[r²SCAN] sodium metasilicate (Na2SiO3) (No. 8), neutral vacant O site (4-fold site), pure-element reservoirs, 36-atom supercell: E_form = 6.18 eV
[GGA-PBE] Hg2SeTe (No. 160), neutral vacant Te site, pure-element reservoirs, 28-atom supercell (remark: doubtful: it includes the strain energy of another functional's geometry): E_form = 0.46 eV